{"formula": "underdense amorphous InGaZnO₄ of density 5.24 g/cm³", "case": "Ga atom (bonded to 4 O; 3.98 Å from the defect) at interstitial H (charge -1; as a hydroxyl; nearest metals Zn at 2.4 Å, Zn at 2.4 Å, Ga at 2.7 Å, In at 3.0 Å and Zn at 3.4 Å)", "xc": "HSE06 on r2SCAN geometries", "remark": "such values missed their lab check; a learned potential made the glass; metals trap two of the electrons, and in HSE06 such forms are almost never as stable as charge +1; includes a lasting rearrangement of the glass", "C_Q (e²qQ/h) of ⁷¹Ga [MHz]": -17.4}